First-principles data

r²SCAN predicts that a Ga atom (with a share of the trapped electrons; neighbours O at 1.92, 1.95 and 2.04 Å; nearest metal In at 2.70 Å; 4.02 Å from the defect) at interstitial H (charge -1; as a hydroxyl; nearest metals Ga at 2.3 Å, In at 2.3 Å, In at 2.6 Å, In at 2.9 Å and Ga at 2.9 Å) in amorphous indium gallium zinc oxide with an atomic ratio of In:Ga:Zn = 3:2:1 (remark: such values missed their lab check; a learned potential made the glass; it may ionize in a larger cell; metals trap two of the electrons, and in HSE06 such forms are almost never as stable as charge +1) has a ⁷¹Ga quadrupole coupling C_Q (eQV_zz/h) of -19.3 MHz and an asymmetry parameter η of the electric field gradient tensor of 0.75.

DD-PBE0 on HSE06 geometries predicts that a zirconium dopant on a silicon site adjacent to a copper interstitial (Zr_Si–Cu_i) in low quartz (SiO2) (charge +2, spin 1/2, about C1 symmetry, nucleus: Zr with 4 O at 1.88 to 2.06 Å, part of the defect, 3.0 Å from the atom with the most spin) (remark: hardly checked against measurements for such a metal; the isotropic part lacks core polarization) has a ⁹¹Zr anisotropic hyperfine coupling constant b (A∥ = a + 2b) of -0.23 MHz.

r²SCAN+rVV10 on rescaled r²SCAN geometries predicts that H trapped at a vacancy of Co in CoSi in P213, #198 (H neighboring 2 Co and 1 Si, vacancy creation included, reference states: H2(g) for added H, elemental cobalt for removed Co) (remark: not checked against measurements) has a solution energy E_sol excluding zero-point energy of 1.93 eV and a ZPE-corrected solution energy (ZPE from r2SCAN) of 1.98 eV.

HSE06 on r²SCAN geometries gives an In atom (bonded to 5 O; 3.57 Å from the defect) at an O vacancy holding one H (charge +1; as H on metal; the missing O was bonded to 2 In and 1 Ga; nearest metals Ga at 2.0 Å, In at 2.1 Å, In at 2.2 Å, In at 3.4 Å and In at 3.6 Å) in In-Ga-O in the amorphous phase (In:Ga at. ratio 2:1) (remark: such values missed their lab check, which had only other elements; a learned potential made the glass; includes a lasting rearrangement of the glass) a ¹¹⁵In quadrupole coupling C_Q (eQV_zz/h) of -287 MHz.

DD-PBE0 on HSE06 geometries gives a boron dopant on a gallium site adjacent to an indium dopant on a gallium site (B_Ga–In_Ga) in wurtzite GaN (charge +1, spin 1/2, about C1 symmetry, nucleus: Ga with 4 N at 1.93 to 1.95 Å, 1.93 Å from the atom with the most spin, the higher in isotropic coupling's size of 2 such) a ⁶⁹Ga quadrupole coupling constant of 13.0 MHz and a ∫(ρ↑ − ρ↓) dV over the atom's Voronoi cell of -0.004 electrons.

RPBE on r²SCAN geometries gives a gallium dopant on a tungsten site (Ga_W) in WSi2 in I4/mmm, #139 (remark: not checked against measurements; may not be converged with the cell's size) a dissolution energy of Ga with elemental bulk Ga and W as reference states of 4.20 eV.

rev-vdW-DF2 predicts that the ALD surface step RuOF4* + H* → RuOF3* + HF* on Ru(0001) with 11.8 nm⁻² of preadsorbed H (periodic surface cell of 1.02 square nanometres) (remark: this method missed its lab check on clean surfaces' barriers; the barrier may be too low, as DFT didn't follow the whole path; DFT didn't follow the whole path) has an Ea relative to separately adsorbed reactants of 0.89 eV.

optB86b-vdW gives a bilayer of GaSe-type GaInTe2 (Te-Ga-In-Te from the bottom) sliding from AbbA BaaB to AbbA CbbC stacking (bottom-up stacking notation, uppercase anions) (remark: not checked against measurements) a fixed lattice constant (a = a_monolayer) of 4.192 Å, a change in the vacuum-to-vacuum electric potential difference, top minus bottom of -22.0 mV and a switchable P_2D (half the absolute change in vertical dipole per area) of 0.098 pC/m.

harmonic transition-state theory on optB88-vdW//rev-vdW-DF2 gives the reaction Rh(hfac)* → Rh(CF3C(O)CC(CF3)O)* + H* on Rh(100) (hfac: hexafluoroacetylacetonate) (remark: the same calculation in rev-vdW-DF2 missed its lab check on barriers; a bond is so stretched that an adsorbate may be little more than its pieces; the barrier may be far too high, as the path may not begin at the reactant's lowest pose) a log10 k_fwd (s⁻¹) at 200 °C of 4.7, a log10 k_fwd (s⁻¹) at 300 °C of 6.2 and a log10 k_fwd (s⁻¹) at 400 °C of 7.2.

r²SCAN-D4//ωB97X-D3(BJ) gives the abstraction Ta(CH3)3Cl2(g) + Br(g) → Ta(CH2)(CH3)2Cl2(g) + HBr(g) (remark: the same calculation in ωB97M-V missed its lab check on activation energies; the saddle lies below the separated products) a ΔH‡ (298 K, doublet path, vs. separated reactants) of 10.1 kJ mol⁻¹.

RPBE on PBEsol geometries predicts that Zr on W's site at the ⟨100⟩ edge dislocation in W in Im-3m (Burgers vector ⟨100⟩, line along ⟨011⟩, glide plane (011), one defect per 8.9 Å of line) (remark: the same calculation in r2SCAN missed its lab check) has a binding energy to the dislocation (positive = attractive) of 1.42 eV.

CCSD(T) with measured sublimation enthalpies and rev-vdW-DF2's formation energy of the solid predicts that the reaction Cu(hfac)(vtms)(g) + 3/2 [AlI3]2(g) + 7/2 H2(g) → CuAl2(s) + Al(hfac)I2(g) + vtms(g) + 7 HI(g) (hfac: hexafluoroacetylacetonate, vtms: vinyltrimethylsilane, SiC5H12) has a 298 K reaction enthalpy of 6.09 eV.

rev-vdW-DF2 gives Al(N(CH3)2)2Cl* → Al(N(CH3)2)2* + Cl* on the Al/Ru-terminated RuAl(110) surface a r(Al···Cl) of the scissile bond in the transition structure of 2.81 Å, a TS imaginary mode frequency with a frozen slab (absolute value) of 105 cm^-1, a transition-state net Bader charge of the adsorbate of 0.09 e and a ZPE correction to Ea,fwd of -0.12 eV.

r²SCAN predicts that an oxygen dopant on an arsenic site adjacent to a silicon dopant on an aluminum site (O_As–Si_Al) in zinc blende AlAs (charge state 0) (remark: such values missed their lab check; one k-point can split like atoms by about 0.3 eV) has an average change in arsenic 3d binding energy from its perfect-crystal value for 3 atoms 3.4 Å from the defect center (initial-state approximation) of 0.15 eV, an average change in arsenic 3d binding energy from its perfect-crystal value for 6 atoms 3.9 Å from the defect center (initial-state approximation) of 0.09 eV and an average change in arsenic 3d binding energy from its perfect-crystal value for 3 atoms 4.6 Å from the defect center (initial-state approximation) of -0.05 eV.

r²SCAN molecular dynamics gives one impact of a neutral 25 eV H atom on monolayer of WSe2 (incident along the normal, aimed at a point 0.1 Å from the highest W atom, on a line that passes 1.84 Å from Se at the top and 1.87 Å from Se at the top, slab at 0 K, depths below the host's highest atom, negative above it) (remark: one trajectory, not a mean) a kinetic energy of the projectile at t = 5.4 fs of 0.47 eV, a kinetic energy of the projectile at t = 6.5 fs of 21.02 eV, a kinetic energy of the projectile at t = 7.4 fs of 23.91 eV, a kinetic energy of the projectile at t = 8.3 fs of 24.23 eV, a kinetic energy of the projectile at t = 10.2 fs of 24.57 eV and a kinetic energy of the projectile at t = 11.1 fs of 24.53 eV.

PBEsol ΔSCF on r²SCAN+rVV10 geometries predicts that a surface Hf atom (bonded to 6 O, and to N of the adsorbate; 1.3 Å below the adsorbate-free surface's top heavy atom; one of 2 alike) beside reacted benzotriazole (split into C6H4N3 (on Hf) and H (on O)) on bare m-HfO2(-111) surface (adsorbate coverage of 0.76 per nm²) (remark: its lab check passed, but had no case like this; its calibration, in a metal, may not carry over; other products may be lower; less sure for a transition metal in a compound) has an EB(Hf 4f7/2) (adsorbate-free surface E_vac = 0, calibrated to one experimental line) of 21.16 eV.